First-principles data

[DFT (r2SCAN)] IrBO3 in R-3c: incompressibility = 245 GPa